1. aqueous-phase [As(C₂H₄NO₂)₂(OH)], seesaw, singlet, ligand bound by 2 amine N and 1 carboxyl O; ligand, in any protonation state: glycinate: ωB97M-V/SMD//B3LYP-D4 with no outer waters intrinsic atomic orbital (IAO) charge of the As atom 1.31 e, mean intrinsic atomic orbital charge per glycinate ligand -0.41 e, partial charge on the hydroxide ligand from intrinsic atomic orbital analysis -0.48 e, most positive IAO partial charge among the hydrogen atoms 0.375 e